r2SCAN on HSE06 geometries run on wurtzite GaN, substitutional rhenium on the gallium site, charge +3, spin 1/2, about Cs symmetry, nucleus: Ga with 4 N at 1.91 to 2.09 Å, 3.29 Å from the atom with the most spin (remark: the isotropic part lacks core polarization; in a test radical the isotropic part was over 25% off the all-electron value) finished: isotropic hf interaction constant a of ⁶⁹Ga = 6.15 MHz, b(⁶⁹Ga) (axial hf term, A∥ = a + 2b) = 0.55 MHz